Computed values

With B3LYP-D4/C-PCM with no outer waters, we obtain for aqueous [AsO2(C3H2O4)(OH)]²⁻ (tetrahedral, singlet, ligand bound by 1 carboxyl O; ligand, in any protonation state: malonate) a length of the bond between As and the carboxyl O of the ligand of 1.864 Å, an As–O(oxo) bond distance of 1.654 Å and an As–OH bond length of 1.749 Å.